| Crystal | Case | Functional | Remark | Harmonic wavenumber [cm-1] |
|---|---|---|---|---|
| otherwise H-covered Si(001)-2×1, with its top layer of Ge | gain peak (mostly the symmetric B-H stretch of BH2 bonded to two Ge) in the infrared difference spectrum (after less before, reacting groups only, field normal to the surface, 20 cm-1 line width) of the step B2H6(g) → BH3* + BH3(g) (at the two atoms of one dimer (bare Ge and bare Ge)), 2.4 nm² per periodic cell | r²SCAN+rVV10 | the product may have lower forms | 2525 |
| Q³ α-cristobalite SiO2(101) surface (4.9 SiOH nm⁻²) | band of the symmetric N-H stretch of NH2 bonded to Mo (one mode per cell) at the reacting site after the step O-MoCl4* + NH3 → O-MoCl3(NH2)* + HCl (earlier: MoCl5 binds at O-H and loses Cl as HCl), 1.6 nm² per periodic cell | DFT-PBEsol | such values missed their lab check in r2SCAN+rVV10; the product may have lower forms | 3357 |
| β-Si3N4(0001) with surface densities of 6.0 nm⁻² for NH2 and 6.0 nm⁻² for NH | gain peak (mostly the N-H stretch of hydrogen-bonded NH bonded to two Si) in the infrared difference spectrum (after less before, reacting groups only, field normal to the surface, 20 cm-1 line width) of the step N-H* + SiMe3(NMe2) → N-SiMe2(NMe2)* + CH4, 1.5 nm² per periodic cell | r²SCAN+rVV10 | such values missed their lab check in r2SCAN+rVV10; the product may have lower forms | 3326 |